Compound  Space group  Case  Method  Remark  Result
4H-SiC  P63mc  interstitial Ru, net spin 1 μB at charge +1 and 0 μB at charge 0, in a metastable form at charge +1  HISS + one-dimensional multiphonon theory with HSE06 coupling  one charge is never the lowest (negative U); other routes probably dominate; such values missed their lab check badly, and real capture can be far faster  direct multiphonon electron capture cross-section at 300 K, charge state +1 1.2e-19 cm²
alpha-Al$_{2}$O$_{3}$  R$\bar{3}$c  nearest-neighbor $\mathrm{Ga_{Al}}$–$\mathrm{v_{O}}$ pair, spin magnetic moments of 1 and 0 μB in charge states +1 and 0, respectively  HISS + one-dimensional multiphonon theory with HSE06 coupling  one charge is never the lowest (negative U); such values missed their lab check badly, and real capture can be far faster  σ$_{p}$ (direct multiphonon, 300 K, q = 0) 5.8e-22 cm²